| Compound | Space group | System | Functional | Result |
|---|---|---|---|---|
| monoclinic Ra₂AmF₈ | C2/m | - | r2SCAN | cell volume per atom 16.6 A^3/atom |
| triclinic PON₃F₂ | P1̄ | - | r²SCAN+rVV10 | ΔE(VB1–VB2) 0.01 eV |
| tetragonal Ni₆SnTe₂ | I4mm | - | r2SCAN | plasma frequency ω_p 3.34 eV; square root of the mean-square Fermi velocity 3.40 ×10⁵ m/s; product of resistivity and mean free path 16.1 ×10⁻¹⁶ Ω m²; ω_p,min 1.86 eV; maximum plasma frequency 3.87 eV; resistivity × MFP along the best axis 12.1 ×10⁻¹⁶ Ω m² |
| monoclinic Sc₅As₂ | C2/c | - | r2SCAN | cell volume per atom 21.4 A^3/atom |
| Eu(SO4)F | Pnma | - | r2SCAN | Eu magnetic moment 5.90 μ_B |
| monoclinic C₂₂H₁₇As | P2₁ | - | r²SCAN+rVV10 | electron effective mass for density of states calculations 8.2 m0; electron effective density of states (Nc) at 300 K 5.9e+20 cm⁻³; splitting between the lowest and second-lowest conduction bands 0.00 eV; hole effective mass 19 m0; hole density-of-states effective mass 9.8 m0; N_V (300 K) 7.7e+20 cm⁻³ |
| Sr2TiO(AsO4)2 | Cc | - | r2SCAN | Ti-site V_zz -7.80 ×10²¹ V/m²; electric field gradient asymmetry η at the titanium nucleus 0.07; Ti quadrupolar coupling magnitude 46.6 MHz; highest ν_NQR(Ti) 9.97 MHz |
| orthorhombic CdH₂SeBr₂ | Cmc2₁ | - | r²SCAN+rVV10 | n(Br 4p) per atom summed over filled states 5.6; bromine 4p band centre (filled states only, valence band top at zero) -1.17 eV |
| tetragonal MgNi₄Sn₆ | I4̄2m | - | r2SCAN | reflectance (λ = 450 nm) 52 %; reflectance (λ = 550 nm) 55 %; reflectance (λ = 633 nm) 54 %; reflectance (λ = 650 nm) 54 % |
| orthorhombic VCr₃Mn₄ | Pmmm | - | r2SCAN | V magnetic moment -2.06 μ_B |
| K2TeI2Cl4 | I4/m | - | HSE06 | calculated smallest direct band-gap energy E_g,dir 2.85 eV; calculated SOC-corrected band gap 2.31 eV; calculated SOC-corrected minimum direct gap 2.67 eV |
| rhombohedral Y₄RhIr₂ | R3̄m | 193Ir Mössbauer resonance | r2SCAN | Ir IS vs. Ir metal 2.31 mm/s |
| Sr2Ag(BO3)2 | C2/m | - | r2SCAN | net magnetic moment μ 0.00 μ_B/atom |
| C12H12ClFN2O3 | P-1 | - | r²SCAN+rVV10 | E_hull 325 meV/atom; cohesive energy of the solid 4.82 eV atom⁻¹; density 1.57 g/cm³ |
| Ba8PdPt3 | R-3m | - | r²SCAN+rVV10 | bulk resistivity times mean free path along the axis where the product is largest 40.0 ×10⁻¹⁶ Ω m² |
| monoclinic MoNiB | P2₁/m | - | r2SCAN | volume-normalised absorption cross-section of a small spherical particle in water over 400–700 nm 10 μm²/μm³; volume-normalised absorption cross-section of a small spherical particle in water over 700–1350 nm 3.6 μm²/μm³ |